Calculated properties

formula, case, functional, remark, k_t^2 [%]
wurtzite GaN with 4.17% Yb on the cation sublattice, "cell and ions relaxed to zero stress, single Ga₄₆Yb₂N₄₈ SQS cell", hybrid DFT (HSE06), not checked against measurements, 2.2